Computed values

compound & space group & system & functional & result & observed \\
\hline
(100) tetragonal SrCuNiP$_2$ surface & I$\bar{4}$m2, no. 119 & 6.0 Å thin film & rMS-RPBEl & electron work function 3.3 eV & - \\
orthorhombic Ta$_2$O$_5$ & Cmmm, no. 65 & point defect Si$_{O}$ (site 1 of 3), on 1 of 20 sublattice sites & HSE & calculated largest energy gap near the Fermi level 2.213 eV; calculated energy gap between occupied and unoccupied states 0.000 eV & undoped Ta2O5 (phase not stated): band gap = 4.2 eV (300 K) \\